Mn₂PtPd [F-43m] by MACE-MPA-0 (machine-learned potential) (remark: not the ground state) -> volume per atom 15.1 Å^3/atom
SnCuNiCo [P2₁/m], +1.5% uniaxial strain along [001], other dimensions held by MACE-MPA-0 (machine-learned potential) -> elastic strain energy 2.075 meV atom⁻¹, axial stress under uniaxial loading (tensile positive) 3.181 GPa
IrTiO₄ [Cmmm], -1% uniaxial strain along [001] by DFT-PBEsol -> maximum first-shell bond length around titanium 1.974 Å, average Poisson strain 0.347 %
Sr2FePtO6 [P4/mmm] by PET-OMat-S (machine-learned potential) -> C44 68.00 GPa
BiNb2Ge2Sb [P4mm], -0.8% biaxial strain in the (100) plane by DFT-PBEsol -> volume per atom 19.1 Å^3/atom
B2 CoAl [Pm-3m], -2% biaxial strain in the (001) plane by DFT-PBE -> calculated VBM–CBM gap 0.00 eV; vs measured: unstrained CoAl (Pm-3m): band gap 0 eV (metallic, no gap)
Ti₂PbSrO₆ [P4/mmm], on the lattice of SrPbSn2O6 by DFT-PBE (remark: doubtful) -> orientationally averaged effective hole mass (harmonic average) 1.651 m0
Ti₅TlSe₈ [C2/m], at 3 GPa by GFN1-xTB (tight binding) (remark: doubtful: it relaxed to a cell whose proportions differ from the given one's by over 8%) -> D(E) averaged from about 0.4 eV below to about 0.4 eV above EF 1.641 states/eV per atom